First-principles data

ErOF (space group R-3m) was studied in r2SCAN, where its ε_∞ equals 3.23, its ionic contribution to the dielectric constant equals 8.97, its refractive index equals 1.80, its birefringence magnitude equals 0.056, its sub-gap reflectivity R equals 0.081 and its electronic polarizability equals 3.83 Å³ per formula unit.

Al2CaS4 (space group Fddd, No. 70) (evaluated at temperature T = 600 K) was studied in r2SCAN, where its cutoff frequency for 50% of the phonon heat transport in 100 nm grains equals 61 cm^-1 and its cutoff frequency for 90% of the phonon heat transport in 100 nm grains equals 304 cm^-1.

Within HSE06 with spin–orbit coupling, holes in Na2Sb2C2O4F6 (space group C2/c, No. 15) is found to have a Seebeck coefficient at 600 K and a carrier concentration of 1e+18 cm⁻³ of 738 uV/K, a Seebeck coefficient at 600 K and a carrier concentration of 1e+19 cm⁻³ of 540 uV/K, a Seebeck coefficient at 600 K and a carrier concentration of 1e+20 cm⁻³ of 342 uV/K and a Seebeck coefficient at 600 K and a carrier concentration of 1e+21 cm⁻³ of 154 uV/K.

Within HSE06 with spin–orbit coupling, n-type carriers in Bi2BaO6 (space group Fddd, No. 70) is found to have a max. power factor/τ (T = 300 K) of 2.7 ×10¹⁰ W/(m K² s), a max. power factor/τ (T = 600 K) of 7.3 ×10¹⁰ W/(m K² s) and a max. power factor/τ (T = 900 K) of 13 ×10¹⁰ W/(m K² s).